Simulation summary

compound & symmetry & system & theory & remark & result \\
\hline
Ni5Pd4Fe4 & I4/m & - & PET-OMat-S (machine-learned potential) & - & lowest optical phonon at the zone centre (negative if imaginary) 95.67 cm⁻¹ \\
Pd4Pt4Fe & I4/mmm & - & DFT-HSE06 & doubtful: it includes the strain energy of another functional's geometry & formation energy -0.26 eV/atom \\
ZnPS3 & P-1 & 2D slab, 1L & TM & - & electron affinity 3.13 eV \\
Al6P5Sb & C2 & (100) slab, film thickness 17.7 Å & HISS & - & computed smallest direct gap 1.748 eV \\
Al6ZnAg3 & P-3m1 & (10-10) slab, film thickness 5.1 Å & DFT-r2SCAN & - & surface energy 0.75 J/m2 \\
HfTi2GeO8 & Pmm2 & N substituting for O (site 6 of 8), 1 in 32 & DFT-PBEsol & - & substitution energy 4.69 eV \\
perovskite SrIrO3 & Pnma & (001) surface, 5.5 Å film & DFT (LDA) & - & density of states within about 0.2 eV of the Fermi level 0.706 states/eV per atom \\
Ni8Co4Fe & C2/m & (100) slab, film thickness 11.6 Å & DFT (LDA) & - & work function 4.50 eV \\
tetragonal V2ZnO4 & - & Cr-on-vanadium substitution, on 1 of 8 sublattice sites & DFT-r2SCAN & - & density of states within about 0.4 eV of the Fermi level 0.194 states/eV per atom; spin polarisation near the Fermi level -9.99 %; net spin moment of the cell 1 μB; largest spin moment on one atom 2.538 μB \\
Ta2Zr4C5 & C2/m & Ge-on-C substitution (site 2 of 3), on 1 of 15 sublattice sites & DFT-r2SCAN & - & substitution energy 3.08 eV \\
Pd3In7 & Im-3m & Ta substituting for In (7-fold site), 1 in 28 & r²SCAN+D3(BJ) & - & density of states within about 0.4 eV of the Fermi level 0.274 states/eV per atom \\
Pd4BaB & Pnma & (001) slab, film thickness 17.9 Å & DFT (LDA) & - & density of states within about 0.2 eV of the Fermi level 0.301 states/eV per atom \\
La2Zn2In & P4/mbm & (100) surface, 10.8 Å film & DFT-PBEsol & - & surface energy 1.04 J/m2 \\
In2Ag2Au & Fmm2 & - & vdW-DF3-opt2 & - & computed band gap 0.00 eV \\
Hf2YCa3As6 & C2/m & (010) slab, film thickness 5.9 Å & DFT-HSE06 & doubtful: it includes the strain energy of another functional's geometry & surface energy 1.26 J/m2 \\
W3TaS2Se6 & P-6m2 & - & rev-vdW-DF2 & - & density of states within about 0.4 eV of the Fermi level 0.183 states/eV per atom \\
yttrium monocarbide & C2/m & neutral vacant Y site (5-fold site), periodic cell with 24 atoms & HSEsol & - & density of states within about 0.4 eV of the Fermi level 0.399 states/eV per atom \\
Zr3Hf3CN3 & Cm & Bi-on-Hf substitution (next to 3 N), on 1 of 9 sublattice sites & DFT-PBEsol & - & density of states within about 0.4 eV of the Fermi level 0.454 states/eV per atom \\
AlZnZr2 & I4/mmm & - & DFT-PBEsol & - & formation energy -0.37 eV/atom \\
AlBAs2 & R3m & (11-20) slab, film thickness 9.2 Å & optB88-vdW & doubtful: it includes the strain energy of another functional's geometry & surface energy 0.68 J/m2 \\
SiN2 & Pa-3 & Cl-on-Si substitution, on 1 of 16 sublattice sites & DFT-PBEsol & - & net spin moment of the cell 1 μB; largest spin moment on one atom 0.267 μB \\
α-BiSeO3Cl & - & - & DFT (LDA) & - & computed widest gap near the Fermi level 3.310 eV; computed gap between filled and empty levels 3.310 eV \\
SnIn3Au2Pd & P-1 & - & DFT-PBEsol & - & density of states within about 0.4 eV of the Fermi level 0.357 states/eV per atom \\
AlNbTi & P63/mmc & (11-20) slab, film thickness 9.2 Å & SCAN+rVV10 & - & work function 4.63 eV \\